{"compound": "RbBe2F5", "space_group": "No. 150", "method": "r2SCAN meta-GGA", "net magnetic moment μ [μB per atom]": 0.00}
{"compound": "K2NiF4-type barium orthoplumbate", "method": "DFT (PBE)", "net magnetic moment μ [μB per atom]": 0.00}